{"formula": "SrTiTeO6", "sg": "P312", "xc": "DFT (r2SCAN)", "modulus of rigidity (G) [GPa]": 47.3, "modulus of elasticity in tension [GPa]": 123, "transverse contraction ratio": 0.30, "ρ_calc [g/cc]": 4.76, "hydrostatic bulk modulus [GPa]": 92.8, "Ranganathan–Ostoja-Starzewski anisotropy index": 1.3}
{"formula": "ZrRh6Si4 (zirconium rhodium silicide)", "sg": "P-6m2", "xc": "DFT (r2SCAN)", "R at λ = 450 nm [%]": 50, "R at λ = 550 nm [%]": 50, "R at λ = 633 nm [%]": 51, "R at λ = 650 nm [%]": 52}
{"formula": "Y2MgCu4Ga3 intermetallic", "sg": "P-4m2", "xc": "DFT (r2SCAN)", "D(EF) [per eV per atom]": 0.55}
{"formula": "RbMgFeF6", "sg": "Imma", "xc": "r²SCAN+U", "nearest-neighbour Fe–F distance [Å]": 1.92, "nearest-neighbour Mg–F distance [Å]": 1.93, "nearest-neighbour Rb–F distance [Å]": 2.89}
{"formula": "SbH4PO4F6", "sg": "C2/c", "xc": "r²SCAN+rVV10 shifted to the HSE06 gap", "n(0)": 1.46, "optical permittivity ε_opt": 2.13, "589 nm refractive index": 1.47, "long-wavelength Δn": 0.016, "double refraction for 589 nm light": 0.016, "Abbe number Vd": 90}
{"formula": "Gd6RhCl10 (gadolinium rhodium chloride)", "sg": "P-1", "xc": "r²SCAN+rVV10", "VB1–VB2 splitting in the spin channel of the VBM [eV]": 0.25}
{"formula": "K2Cd3F8 (potassium cadmium fluoride)", "sg": "C2/m", "xc": "r²SCAN shifted to the HSE06 gap", "direct-transition absorption onset at α = 1 × 10⁴ cm⁻¹ [eV]": 6.50, "computed absorption edge offset above Eg [eV]": 0.67, "direct-transition absorption onset at α = 10 × 10⁴ cm⁻¹ [eV]": 7.25, "589 nm absorption coefficient due to k-conserving transitions [per μm]": 0.00, "maximum theoretical PV efficiency for a 0.5-micrometer-thick absorber (direct absorption only) [%]": 0.0}
{"formula": "ScTiPd4Al2", "sg": "P4/mmm", "xc": "DFT (r2SCAN)", "worst-axis ρ0λ [×10⁻¹⁶ Ω m²]": 13.9}
{"formula": "Cs2NaPbP2 (cesium sodium lead phosphide)", "sg": "Ibam", "xc": "r²SCAN+rVV10", "N(EF) with SOC [per eV per atom]": 0.28}
{"formula": "Ca3Pb intermetallic", "sg": "Pm-3m", "xc": "DFT (r2SCAN)", "plasma energy ħω_p [eV]": 0.49, "RMS Fermi velocity [×10⁵ m/s]": 2.32, "ρλ [×10⁻¹⁶ Ω m²]": 541}
{"formula": "K2PdF5", "sg": "P4/mmm", "xc": "hybrid DFT (HSE06)", "computed minimum direct energy gap [eV]": 2.82}
{"formula": "KMnNpO6 (potassium manganese neptunium oxide)", "sg": "P312", "xc": "DFT (r2SCAN)", "V/N [Å3/atom]": 15.6}
{"formula": "Rb3InNp2S6 (rubidium indium neptunium sulfide)", "sg": "C2/m", "xc": "r²SCAN+rVV10", "μ_0M_s [T]": 0.28}
{"formula": "BiAlP2O8", "sg": "C2/m", "xc": "DFT (r2SCAN)", "elastic modulus c11 [GPa]": 158, "elastic modulus c12 [GPa]": 72.3, "elastic modulus c13 [GPa]": 50.5, "elastic modulus c22 [GPa]": 280, "elastic modulus c23 [GPa]": 81.8, "elastic modulus c33 [GPa]": 197}
{"formula": "GaPSe4", "sg": "C2221", "xc": "r²SCAN+rVV10", "principal EFG component Vzz at the Ga site [×10²¹ V/m²]": -4.32, "EFG asymmetry (Ga)": 0.47, "magnitude of the Ga quadrupole coupling constant [MHz]": 17.9, "frequency of the uppermost Ga NQR line [MHz]": 9.25, "principal EFG component Vzz at the P site [×10²¹ V/m²]": -0.58, "EFG asymmetry (P)": 0.53}
{"formula": "ErCr2Si2 (erbium chromium silicide)", "sg": "I4/mmm", "xc": "DFT (r2SCAN)", "R at λ = 450 nm [%]": 40, "R at λ = 550 nm [%]": 50, "R at λ = 633 nm [%]": 55, "R at λ = 650 nm [%]": 53}
{"formula": "Co4Rh3 intermetallic", "sg": "I4/mmm", "xc": "DFT (r2SCAN)", "mean Bader charge on cobalt atoms [e]": 0.18, "mean Bader charge on rhodium atoms [e]": -0.24}
{"formula": "Ca3Pd6Ga2 intermetallic", "sg": "Im-3m", "xc": "DFT (r2SCAN)", "lightness (L*)": 77, "color coordinate a*": 2, "CIELAB yellow-blue coordinate b*": 10, "CIELAB chroma C*": 10}
{"formula": "Sr2MgRhO6", "sg": "I4/m", "xc": "DFT (r2SCAN)", "electron effective mass for density of states calculations [m₀]": 1.2, "CB effective density of states at 300 K [cm⁻³]": 3.4e+19, "gap to the next-higher conduction band in the same spin channel [eV]": 0.51, "hole effective mass mh* [m₀]": 4.0, "hole DOS mass mdh [m₀]": 7.2, "300 K effective density of valence-band states NV [cm⁻³]": 4.8e+20}
{"formula": "ThCo2Ge2 (thorium cobalt germanide)", "sg": "I4/mmm", "xc": "DFT (r2SCAN)", "λ at the reflectance dip [nm]": 720, "reflectance at the dip [%]": 38}
{"formula": "Pd2AgAu3 intermetallic", "sg": "Fddd", "xc": "DFT (r2SCAN)", "V/N [Å3/atom]": 16.5}
{"formula": "Cs3NaNp3S8 (cesium sodium neptunium sulfide)", "sg": "R-3m", "xc": "r²SCAN+rVV10", "mean Bader charge on cesium atoms [e]": 0.81, "mean Bader charge on sodium atoms [e]": 0.86, "mean Bader charge on neptunium atoms [e]": 2.05, "mean Bader charge on sulfur atoms [e]": -1.18}
{"formula": "Ca2Rh4ZnGa3 intermetallic", "sg": "P-4m2", "xc": "DFT (r2SCAN)", "number of electrons in occupied 4p states per Ga atom": 2.3, "DOS-weighted average of E − EF over occupied Ga 4p states [eV]": -2.82}
{"formula": "SrGeSeO6", "sg": "P312", "xc": "DFT (r2SCAN)", "formation energy relative to the convex hull [meV/atom]": 112, "atomisation energy per atom [eV atom⁻¹]": 4.54, "ρ_calc [g/cc]": 4.91}
{"formula": "Fe3Bi3Sr6BaO16", "sg": "I4mm", "xc": "hybrid DFT (HSE06)", "magnitude of the largest Fe magnetic moment within atomic spheres [μ_B]": 3.80, "magnitude of the largest O magnetic moment within atomic spheres [μ_B]": 0.16}
{"formula": "MoCr7", "sg": "R-3m", "xc": "DFT (r2SCAN)", "mean Bader charge on molybdenum atoms [e]": -0.45, "mean Bader charge on chromium atoms [e]": 0.06}
{"formula": "V3RuRh6 intermetallic", "sg": "P21/m", "xc": "DFT (r2SCAN)", "plasma energy ħω_p [eV]": 2.99, "RMS Fermi velocity [×10⁵ m/s]": 2.53, "ρλ [×10⁻¹⁶ Ω m²]": 15.8, "lowest Drude plasma frequency [eV]": 2.55, "largest intraband plasma frequency [eV]": 3.46, "product of resistivity and electron mean free path along the most favourable axis [×10⁻¹⁶ Ω m²]": 12.3}
{"formula": "Cs3KTe2 (cesium potassium telluride)", "sg": "P-4m2", "xc": "r²SCAN + spin-orbit coupling", "energy separation of the spin-split valence bands [meV]": 0.00, "CB spin splitting [meV]": 0.00}
{"formula": "ZrRuAl", "sg": "Pnma", "xc": "DFT (r2SCAN)", "plasma energy ħω_p [eV]": 3.45, "RMS Fermi velocity [×10⁵ m/s]": 3.60, "ρλ [×10⁻¹⁶ Ω m²]": 16.4, "lowest Drude plasma frequency [eV]": 1.97, "largest intraband plasma frequency [eV]": 4.57, "product of resistivity and electron mean free path along the most favourable axis [×10⁻¹⁶ Ω m²]": 9.94}
{"formula": "La3P2S", "sg": "P-3m1", "xc": "r²SCAN+rVV10", "real dielectric function ε1(633 nm)": 8.2, "imaginary part of the relative permittivity at 633 nm": 2.7}
{"formula": "BaMg2O3 (barium magnesium oxide)", "sg": "Immm", "xc": "DFT (r2SCAN)", "r2SCAN band gap without spin-orbit coupling [eV]": 3.75}
{"formula": "Sr2Rh4Bi3Sb (strontium rhodium bismuth antimonide)", "sg": "P-4m2", "xc": "DFT (r2SCAN)", "number of electrons in occupied 5s states per Sb atom": 1.6, "DOS-weighted average of E − EF over occupied Sb 5s states [eV]": -9.82, "number of electrons in occupied 5p states per Sb atom": 3.5, "DOS-weighted average of E − EF over occupied Sb 5p states [eV]": -3.51}